1. tetragonal ordered Sr0.5Ca0.5B2C2 in P4/nbm, No. 125: HSE06 volumetric mass density 3.244 g cm⁻³, avg. NN distance r_NN 1.786 Å, unit-cell parameter a 5.361 Å, lattice parameter c 7.798 Å
2. monoclinic Co2HfZr2S8 in C2/m, No. 12: PBEsol volumetric mass density 5.321 g cm⁻³, avg. NN distance r_NN 2.330 Å, unit-cell parameter a 10.95 Å, lattice parameter b 6.968 Å, lattice parameter c 6.015 Å, conventional unit cell angle β 91.17 deg
3. Co2MnGa in P4/mmm, P4/mmm order with 33% unlike pairs: r2SCAN volumetric mass density 8.588 g cm⁻³, avg. NN distance r_NN 2.476 Å
4. tetragonal Ta5V3 in P4/mmm, No. 123: r2SCAN volumetric mass density 13.42 g cm⁻³, avg. NN distance r_NN 2.732 Å, unit-cell parameter a 3.187 Å, lattice parameter c 12.88 Å, mean distance between the vanadium site and the 8 closest atoms 2.737 Å
5. orthorhombic Mg3YTe4 in Cmmm, No. 65: PBEsol volumetric mass density 5.194 g cm⁻³, avg. NN distance r_NN 2.966 Å, unit-cell parameter a 8.595 Å, lattice parameter b 12.01 Å, lattice parameter c 4.164 Å, mean distance between the magnesium site and the 6 closest atoms 2.977 Å
6. tetragonal RhNi6Au in P4/mmm, No. 123: PBEsol volumetric mass density 11.57 g cm⁻³, avg. NN distance r_NN 2.516 Å, unit-cell parameter a 3.598 Å, lattice parameter c 7.225 Å, mean distance between the gold site and the 12 closest atoms 2.577 Å
7. Ta3Sc2S6 in R32: PBEsol volumetric mass density 7.336 g cm⁻³, avg. NN distance r_NN 2.496 Å, unit-cell parameter a 5.694 Å, lattice parameter c 19.95 Å, mean distance between the scandium site and the 9 closest atoms 2.814 Å
8. tetragonal LaRuMnSi2 in I-4m2, No. 119: PBEsol volumetric mass density 6.843 g cm⁻³, avg. NN distance r_NN 2.546 Å, unit-cell parameter a 4.059 Å, lattice parameter c 10.35 Å, mean distance between the manganese site and the 4 closest atoms 2.393 Å